Calculated properties

According to HSE06 hybrid DFT, the (001) surface of K$_2$Ni$_3$S$_4$ (Fddd, #70) (top layer K, then 2 S, from the bulk band edges) has an ionization energy of 3.91 eV.
At the r2SCAN meta-GGA level, the (010) surface of Ca2ZrS4 (Pbam) (ending in Ca over S, from the bulk band edges) shows an ionization energy of 5.62 eV.
According to HSE06 hybrid DFT, the (100) surface of MnSiN2 (Pna21) (ending in N over MnSi, from the bulk band edges) has an ionization energy of 5.45 eV.
According to HSE06 hybrid DFT, the (10-11) surface of InSiTe$_3$ (P-31m, #162) (top layer Te, then In, from the bulk band edges) has an ionization energy of 5.56 eV.